Computed values

At the DFT (PBEsol) level, HgSnZnSe3 in P3m1 shows a formation energy of -0.33 eV atom⁻¹.
According to DFT (PBEsol), Nb2Sn3Pb in #43 has a formation energy of -0.12 eV atom⁻¹.
According to PET-MAD-S 1.6 (machine-learned potential), Sn3Ge3Si2 in #160 has a formation energy of 0.14 eV atom⁻¹.
According to r2SCAN+D3(BJ)-ATM, CO2 in #60 has a formation energy of -1.40 eV atom⁻¹.
According to HSE06 hybrid DFT, SrLa2HfO6 in #148 has a formation energy of -3.49 eV atom⁻¹.
According to RPA@r2SCAN, CaMnF6 in #148 has a formation energy of -3.09 eV atom⁻¹.
At the DFT (PBEsol) level, Cu4Pd3Sn3 in #156 shows a formation energy of -0.01 eV atom⁻¹.
At the DFT (PBEsol) level, Y3Ni2AgAl3 in #189 shows a formation energy of -0.52 eV atom⁻¹.